DFT results

According to r2SCAN+rVV10, a C atom (in C12H30HfN3; bonded to 3 H and C; one of 6 alike) of the adsorbed product of the step O-H* + Hf(NEt2)4 → O-Hf(NEt2)3* + HNEt2 on α-cristobalite SiO$_2$(101) with 4.9 Q³ silanols/nm² (coverage 0.61 × 10¹⁴ cm⁻²) (remark: the product may have lower forms) has a bonded C–H distance of 1.09 Å, a d_C-C of 1.52 Å and a vertical offset Δz from the highest non-H atom of the pre-adsorption surface of 1.5 Å.